Computed values

formula & case & functional & remark & shift of the vacuum level by the adsorbate (relative to the adsorbate-free surface) [eV] \\
\hline
amorphous HfO₂ with a surface OH density of 6.7 nm⁻² & adsorbed product of the step O-AlMe2* + H2O → O-AlMe(OH)* + CH4 (earlier: AlMe3 monomer binds at O-H and loses Me as CH4), surface coverage 0.84 nm⁻² & r²SCAN on r²SCAN+rVV10 geometries & one small patch, and a learned potential made the glass; the product may have lower forms & 0.22 \\